Simulation summary

| Formula | System | Theory | Remark | Stress-form piezoelectric constant (e33) [C m⁻²] | Stress-form piezoelectric constant (e31) [C m⁻²] | Stress-form piezoelectric constant (e15) [C m⁻²] | Thin-film piezoelectric stress constant e31,f (clamped) [C m⁻²] |
|---|---|---|---|---|---|---|---|
| AlN (wurtzite), In content 16.7% and La content 16.7% of cation sites | σ = 0, monodomain, single SQS configuration, Al$_{32}$In$_8$La$_8$N$_{48}$ | r2SCAN+rVV10 | not checked against measurements | 1.22 | -0.59 | -0.52 | -1.02 |